Formula & Space group & Case & Functional & Remark & Result \\
\hline
β-ZrF4(100) with one added ZrF4 unit & - & reaction Zr* + 4 F* + 3 Htfac(g) → ZrF(tfac)3(g) + 3 HF(g) (tfac = trifluoroacetylacetonate) at the added Zr atom (originally bonded to 6 F), 1.54 nm² cell & HSE06-D3(BJ)//r2SCAN+rVV10 & r2SCAN+rVV10 missed its lab check on which materials etch & overall reaction energy per removed atom 1.38 eV \\
reaction SiH(CH3)3* → SiH(CH3)2* + CH3* on Ir(111) precovered with 1.9 hfac per nm² & - & 1.61 nm² cell, hfac: hexafluoroacetylacetonate & optB88-vdW//rev-vdW-DF2 & the same calculation in rev-vdW-DF2 missed its lab check on clean surfaces' barriers; the barrier may be too high, as the path starts above the reactants' lowest state; the clean surface's value is doubtful; the clean surface's cell may differ in width; further bonds break past the saddle & transition-state energy relative to that on the clean surface, both referenced to the gas phase 0.56 eV \\
β-Si3N4(10-10) with 4.5 NH2 and 4.5 NH per nm² & - & band of the wag of NH2 bonded to Si (one mode per cell) at the reacting site after the step N-H* + SiMe3(NMe2) → N-SiMe3* + HNMe2, 1.3 nm² cell & HSE06-D3(BJ) & such values missed their lab check in r2SCAN+rVV10; the product may have lower forms; less sure, as it couples to atoms that were held & harmonic frequency 728 cm⁻¹ \\
4H-silicon carbide & - & complex of Ga replacing Si and S replacing C (GaSi–SC), 4H polytype, charge 0, spin 1/2, on the hexagonal site of C and the hexagonal site of Si, about C1 symmetry, nucleus: C with 4 Si at 1.87 to 1.90 Å, 4.52 Å from the atom with the most spin & DFT-HSE06 & may not be the lowest state of this charge; the cell is far too small for this state; sensitive to the k-mesh; rough, as it's sensitive to the k-mesh & A(¹³C) principal value (smallest in magnitude) 34.8 MHz; ¹³C hyperfine principal value A_2 (intermediate in magnitude) 35.4 MHz; principal ¹³C hyperfine coupling constant of largest magnitude 36.9 MHz; core-polarization contribution to the ¹³C isotropic hyperfine coupling constant 0.69 MHz \\
(110) surface of diamond covered with hydrogen except at the reaction site & - & reaction H(g) + CH3* → CH4(g) (abstraction by a radical) at a surface C atom, H bonded to a neighbouring C, A = 1.07 nm² per cell & transition-state theory on HSE06-D3(BJ)//r2SCAN+rVV10 & r2SCAN+rVV10 missed its lab check on barriers & log rate (base 10, s⁻¹ per free site) with the gas at 1 Torr as the initial state, at 700 °C 0.1; log rate (base 10, s⁻¹ per free site) with the gas at 1 Torr as the initial state, at 900 °C 1.0; log rate (base 10, s⁻¹ per free site) with the gas at 1 Torr as the initial state, at 1100 °C 1.7 \\
product complex (PC) for TiH2Cl2 + H2 → TiH3Cl + HCl (protolysis, gas phase) & - & multiplicity = 1 & PBE0-D3(BJ)//ωB97X-D3(BJ) & not checked against measurements & H − H(separated reactants) at 298 K 167.4 kJ/mol \\
the aqueous cleavage of the Si-Sn bond of SiH2(OH)-SnH3 (a cluster model of SiGeSn) by F⁻ & - & 3 further explicit waters, etchant at 1 mol/L, associative path & LC-ωPBE-D3(BJ)/SMD//B3LYP-D4 & this method missed its lab check; rough, as its top isn't a saddle & largest free energy barrier at 25 °C measured from the reactants or any preceding minimum 42.2 kJ/mol; log10 of the Eyring rate constant per bond (s⁻¹) at 25 °C and 1 M etchant 5.4 \\
ruthenium monosilicide & No. 221 & Ga hopping between interstitial positions & optB86b-vdW on r2SCAN geometries & not checked against measurements & true interstitial energy above the ground-state configuration on a host lattice site 1.15 eV \\
corundum (alumina) & - & Ru replacing Al (RuAl), charge +1, spin 1, about C1 symmetry, nucleus: Ru with 6 O at 1.93 to 1.99 Å, part of the defect and with the most spin & DFT-HSE06 & not checked against measurements & e²Qq/h for ¹⁰¹Ru 244 MHz; quadrupolar asymmetry parameter η_Q 0.11 \\
amorphous In-Ga-Zn oxide (In:Ga:Zn = 1:3:6) & - & O atom (neighbours Ga at 1.77 Å (which has 4 O), Ga at 1.91 Å (4 O), Zn at 2.07 Å (4 O); 2.45 Å from the defect) at interstitial H (charge -1; as H on metal; nearest metals Zn at 1.7 Å, Ga at 1.7 Å, Zn at 2.5 Å, Zn at 2.9 Å and Zn at 3.1 Å) & HSE06 on r2SCAN geometries & such values missed their lab check; a learned potential made the glass; usually not the lowest form at this charge; the sign means little, as η is near 1 & electric quadrupole coupling constant C_Q of the O-17 nucleus -4.44 MHz; η_Q 0.94 \\
O dangling bond (backed by two Hf) with F in place of the O near the interface of amorphous HfO2 on monolayer MoS2 & - & 1.2 angstroms inside the HfO2 (amorphous) from interface 1 & r2SCAN+rVV10 & one site in one model; shallow levels aren't counted & thermodynamically stable charge state over the entire 1L-MoS2 band gap 0.00 e \\
gaseous Pt(CO)2(py) & - & name: dicarbonyl(pyridine)platinum & binary-encounter-Bethe (BEB) theory on G0W0 levels//ωB97X-D3(BJ) & not checked against measurements & maximum total electron-impact ionization cross section 27.2 Å²; electron energy at which the ionization cross section peaks 78 eV \\
PtF6 + CH3CH(CH3)OH → Pt(CH3CH(CH3)O)F5 + HF (protonolysis, gas phase) & - & - & ωB97X-D3(BJ) & - & H–F internuclear separation for the new bond in the second-listed product 0.93 Å; Mayer bond index for the H-F bond formed in the second product 0.97 \\
clean (010) face of beta-Ga2O3 & - & etch step HBr(g) → Br (on 2 Ga) + H (on 1 O) (HBr splitting its H-Br bond, starting over Ga and O), lateral cell size: 1.37 nm² & RPBE//r2SCAN+rVV10 & not checked against measurements; the surface is metastable, as it has a lower form & E_rxn (product minus isolated reactants) -1.97 eV; ΔE_min of the same dissociation, separated reactants → lowest product found, any bonding -2.05 eV \\
MgO & Fm-3m & S on O's site, charge +1, spin 1/2, about D2h symmetry, nucleus: O with 6 Mg at 2.11 to 2.18 Å, 2.92 Å from the atom with the most spin, mean of 2 alike & r2SCAN on HSE06 geometries & - & nuclear quadrupole coupling constant of ¹⁷O -2.09 MHz; Voronoi spin population of the atom 0.132 electrons \\
monoclinic hafnium oxide & - & complex of N replacing O and a vacancy on the O sublattice (NO–VO), at O sites with 3 Hf neighbors (average 2.08 Å) and 3 Hf neighbors (average 2.08 Å), spin moment 1 μB in the +2 charge state and 0 μB in the +1 charge state, with the +1 charge state in a metastable structure & DD-r2SCAN & one charge is never the lowest (negative U); such values missed their lab check & vertical emission energy for recombination of a conduction band electron with the defect in charge state +2 2.92 eV; vertical photoionization energy for electron emission from charge state +1 5.42 eV \\
In-Ga-Zn oxide (amorphous, 2:1:3 metal atomic ratio) & - & In atom (bonded to 6 O; 3.71 Å from the defect) at an O vacancy holding two H (charge 0; as two H on metals; the missing O was bonded to 2 In and 2 Zn; nearest metals In at 2.2 Å, In at 2.2 Å, Zn at 2.4 Å, Zn at 3.1 Å and Zn at 3.1 Å) & HSE06 on r2SCAN geometries & such values missed their lab check, which had only other elements; a learned potential made the glass; the sign means little, as η is near 1 & ¹¹⁵In C_Q -240 MHz \\
self-trapped holes (a peroxide at charge +2) in amorphous Ga-Zn oxide (Ga:Zn = 1:1) & - & no more than a few Å from an O site at the VB top that originally had one Ga–O bond of 1.85 Å and Zn–O bonds of 1.92 and 2.04 Å, Fermi level at E_c, defect-free film taken as zero & HISS & a learned potential made the glass; not checked against measurements, and a related check on crystals missed; a single hole may be bound too weakly; one site in one model; a lower form of another sort isn't counted & defect formation energy E^f[X^q] for q = +1 3.60 eV \\
non-crystalline La2Si2O7 & - & one H2 molecule, most stable site in a single supercell, center 2.59 Å from the nearest unperturbed host atom, shortest guest–host distance d(H–O) = 2.36 Å, static & r2SCAN+rVV10 & a learned potential made the glass & sum of the net Bader charges of the molecule's atoms -0.01 e; bond length of the molecule 0.750 Å; maximum atomic displacement of the glass 0.11 Å; ΔE_strain of the amorphous host 0.02 eV \\
bare monoclinic ZrO2(-111) & - & surface Zr atom (bonded to 6 O, and to Cl of the adsorbate; 1.3 Å below the adsorbate-free surface's top heavy atom; one of 3 alike) beside intact adsorbed TiCl4, coverage 0.75 per nm² & PBEsol ΔSCF on r2SCAN+rVV10 geometries & its lab check passed, but had no case like this; its calibration, in a metal, may not carry over; less sure for a transition metal in a compound & BE(Zr 3d5/2) relative to E_vac of the surface prior to adsorption (single-line experimental calibration) 186.48 eV \\
wurtzite GaN & P63mc & Au on Ga's site, charge 0, spin 1, about Cs symmetry, nucleus: Ga with 4 N at 1.94 to 1.95 Å, 3.23 Å from the atom with the most spin & r2SCAN on HSE06 geometries & the ground state is unsure & ⁶⁹Ga quadrupole coupling constant 6.28 MHz; Voronoi spin population of the atom 0.001 electrons \\
reaction Al(CH3)3* → Al(CH3)2* + CH3* on Al-terminated γ-TiAl(110) precovered with 17.5 Al per nm² & - & periodic surface cell of 1.37 square nanometres & harmonic transition-state theory on RPBE//rev-vdW-DF2 & - & log10 of the reaction probability per gas-surface collision at 300 °C -4.5 \\
Si-O bond breaking by H3PO4(aq) in SiO2 modeled as a SiF3-OSi(OH)3 cluster & - & 4 added explicit waters, c(etchant) = 1 mol/L, along the associative path & r2SCAN-D4/SMD//B3LYP-D4 & this method missed its lab check; the vibrations don't confirm a saddle & largest free energy barrier at 25 °C measured from the reactants or any preceding minimum 36.2 kJ/mol; log10 of the Eyring rate constant per bond (s⁻¹) at 25 °C and 1 M etchant 6.5 \\
AlSb (F-43m) with Mg on 6.25% of the Al sites (1.1×10²¹ cm⁻³) & - & periodic array of neutral dopants, at the undoped r2SCAN+rVV10 lattice, no spin-orbit coupling & HSE06 on r2SCAN geometries & not checked against measurements & distance of the Fermi level below the top of the valence band when as many holes are added to the undoped host's rigid bands 0.277 eV; density of states at E_F with the host bands unperturbed and E_F shifted to give the same hole concentration 6.1e+21 per eV per cm³ \\